{"compound": "ordered HgS₀.₅Se₀.₅", "space_group": "P3m1, trigonal", "method": "SevenNet-0 (machine-learned potential)", "frequency of the lowest Γ-point optical mode (negative values denote imaginary frequencies) [cm⁻¹]": 21.94}
{"compound": "NaNdS₂", "space_group": "R-3m, rhombohedral", "system": "under biaxial strain of +1% in the (0001) plane, other dimensions fixed", "method": "PET-OMat-S+D3(BJ) (machine-learned potential)", "frequency of the lowest Γ-point optical mode (negative values denote imaginary frequencies) [cm⁻¹]": 116.6}
{"compound": "InTe", "space_group": "Fm-3m", "system": "+0.5% biaxial strain in the (001) plane", "method": "SevenNet-0 (machine-learned potential)", "frequency of the lowest Γ-point optical mode (negative values denote imaginary frequencies) [cm⁻¹]": 44.10}
{"compound": "HfSiS", "space_group": "P4/nmm, tetragonal", "system": "under biaxial strain of +2% in the (001) plane", "method": "AM05", "frequency of the lowest Γ-point optical mode (negative values denote imaginary frequencies) [cm⁻¹]": 96.46}